According to r2SCAN, Au on Si's site near the interface of SiO2 on Si0.75Ge0.25(001) strained to Si (3.6 Å into the Si0.75Ge0.25 from interface 1) (remark: one site in one model) has a transition level above valence band of Si0.75Ge0.25 (0/-1) of 0.03 eV.

At the r2SCAN level, a silicon vacancy near the interface of silicon pseudomorphic to Si0.75Ge0.25(001) (2.0 Å into the Si from interface 1, at a site bonded to 4 Si) (remark: one site in one model; a nearby site is lower; a lower state of another sort isn't counted; the same calculation in HSE06 missed its lab check) shows a transition level above valence band of Si0.75Ge0.25 (0/-1) of 0.32 eV.